Calculations on an interstitial H atom near the interface of an Al₂O₃ layer on Si(001) (0.8 Å into the Si from interface 1, the upper (001) face of Si against Al2O3, bonded to 1 O at charge +1, bonded to 1 Si at charge -1) with TASK (remark: one site in one model; a metastable level in HSE06; its rebonding leaves an atom further out short of a bond; the same calculation in HSE06 missed its lab check) yield a thermodynamic charge-state transition energy (0/-1) from the top of the silicon valence band of 0.61 eV. Calculations on the InSe monolayer supported on a polar α-In₂Se₃-like Al₂Te₃ monolayer (1×1/1×1 stack, matching strain applied to the polar layer, its 6-fold side facing InSe and its polarization P pointing away) with rev-vdW-DF2 (remark: not checked against measurements; sensitive to the choice of valence shells) yield an interlayer E_bind of 17.07 meV/Å² and a vertical separation between the closest atomic planes of neighboring layers of 3.160 Å. With r2SCAN molecular dynamics, we obtain for the recoil ejection of H from the surface of initially bare Ge(100), with buckled dimers (p(2×2)), then modified (added HF: 4.7 per nm²) (kick along the outward normal to the H atom, which has 1 H-Ge bond to the surface and lies 0.16 Å below the highest atom, 1.28 nm² cell at 0 K) (remark: not checked against measurements) an estimated outward kinetic energy E_k retained by the hydrogen atom after ejection by a recoil of 3.387 eV of 0.08 eV and an estimated outward kinetic energy E_k retained by the hydrogen atom after ejection by a recoil of 4.893 eV of 1.60 eV. With DD-PBE0, we obtain for the O-site F dopant in amorphous InGaZnO (In/Ga/Zn = 3/1/2) (O site, original bond lengths 1.80 Å (Ga), 2.07 Å (In), 2.24 Å (In)) (remark: a learned potential made the glass; not checked against measurements; one site in one model) a Fermi level, counted upwards from the conduction band minimum, at which the ion takes two electrons and parts into a neutral O vacancy and a distant ion (charge +1) of 0.03 eV. With DD-r2SCAN, we obtain for Li at the Al position in corundum (Al₂O₃) (spin state with total moment 0 μB for defect charge 0 and 1 μB for defect charge -1) a transition level ε(0/-1) measured from the VBM of 1.91 eV and a transition level ε(0/-1) measured down from the CBM of 8.24 eV. With rev-vdW-DF2, we obtain for N at a subsurface interstitial site of Al-terminated Al₃Ti(110) (1.4 N atoms/nm², lowest-energy site 2.15–5 Å below the surface) a largest host-lattice atomic displacement u_max of 0.15 Å and an elastic strain energy stored in the host lattice of 0.23 eV. Calculations on the [Zn(C₆H₈N₃O₂)(H₂O)₃]⁺ cation in water (octahedral, singlet, ligand bound by 1 amine N, 1 carboxyl O and 1 ring N, protonated at ring N; ligand, in any protonation state: L-histidinate) with ωB97M-V/SMD//B3LYP-D4 with no outer waters yield a Zn partial atomic charge (IAO) of 1.54 e, an intrinsic atomic orbital charge on the L-histidinate ligand of -0.73 e, an IAO group charge averaged over the water ligands of 0.06 e and a partial charge on the most positive H atom from intrinsic atomic orbital analysis of 0.432 e. Calculations on a Zn atom (bonded to 4 O at 1.96 to 2.01 Å) in amorphous ternary oxide containing gallium and zinc in a mole ratio of 1 to 5 (quenched sample no. 6, free of defects) with HSE06 on r2SCAN geometries (remark: such values missed their lab check; a learned potential made the glass; the sign means little, as η is near 1) yield a ⁶⁷Zn quadrupole coupling constant (C_Q) of -11.7 MHz. Calculations on a surface Al atom (bonded to 8 Al, and to O of the adsorbate; level with the adsorbate-free surface's top heavy atom) beside reacted W(CO)6 (split into C6O5W (on Al) and O (on Al)) on pristine Al(111) (surface concentration Γ = 0.91 nm⁻²) with r2SCAN on r2SCAN+rVV10 geometries (remark: other products may be lower) yield a Bader atomic charge q(Al) in the electronic ground state of 0.68 e and a Bader charge of Al with the core hole (hole charge included) of -0.51 e. Calculations on the reaction MoH2Cp2* → MoHCp2* + H* on Mo/Si-terminated tetragonal MoSi2(110) with RPBE//rev-vdW-DF2 yield an activation barrier relative to the adsorbed reactant of 0.33 eV and a transition-state energy referenced to the vapour-phase reactant of -0.46 eV. Calculations on the aqueous cleavage of the In-N bond of In(NH2)2(NH3)-NHIn(NH2)2(NH3) (a cluster model of InN) by F⁻ (3 further explicit waters, etchant at 1 mol/L, a path on which the metal first binds the new group) with ωB97M-V/C-PCM//B3LYP-D4 (remark: this method missed its lab check; the metal has fewer neighbors than in many solids, so may react far more easily than its film; the metal may hold too few waters; ωB97M-V's barriers on metals are below measured ones; forms with a further bridge, which can be much lower, were left out) yield a largest free energy barrier at 25 °C measured from the reactants or any preceding minimum of 51.2 kJ/mol and a log10 of the reaction rate per bond in 1/s from the Eyring equation at 25 °C with 1 M etchant of 3.8. With RPBE, we obtain for Ga solute at the (101̄2)[12̄10] symmetrical tilt grain boundary in hcp Ru (solute coverage of one atom per 0.69 nm²) (remark: only its sign in r2SCAN was checked against measurements) a free-surface minus interface segregation energy per solute atom (Rice-Wang, negative = embrittling), with the most stable site on either fracture surface of -1.14 eV. With ωB97M-V//r2SCAN+rVV10, we obtain for Ti(OiPr)4 adsorbed on fluorinated bixbyite Y2O3(111), with 3.1 bridging F per nm² (molecular adsorption, coverage 0.52 nm⁻²) (remark: not checked against measurements) an adsorption energy (negative if bound) of -3.43 eV. Calculations on diffusion of the pair of substitutional Cl and a vacancy on Ni sites along the Σ5 (210)[001] symmetric tilt grain boundary in CsCl-type NiAl with r²SCAN (remark: not checked against measurements) yield an energy change on moving the defect from bulk NiAl to the boundary (negative if energetically favourable) of -1.79 eV. With optB86b-vdW on r2SCAN geometries, we obtain for Pd at the N position in Ti₂AlN in P6₃/mmc, #194 (remark: not checked against measurements) an E_sol(Pd) vs. bulk Pd and N₂ of 7.93 eV. With HSE, we obtain for La on Hf's site next to Ta on Hf's site in HfO2 in Pca21 (charge -3, spin 1/2, about C1 symmetry, nucleus: Hf with 7 O at 2.05 to 2.20 Å, 3.44 Å from the atom with the most spin) (remark: hardly checked against measurements for such a metal; the electron may be partly the host's own; the isotropic part lacks core polarization) a hafnium-177 hyperfine interaction tensor eigenvalue closest to zero of 29.3 MHz, a ¹⁷⁷Hf principal hyperfine coupling constant (middle by magnitude) of 30.6 MHz and a ¹⁷⁷Hf A-tensor eigenvalue of largest magnitude of 31.9 MHz.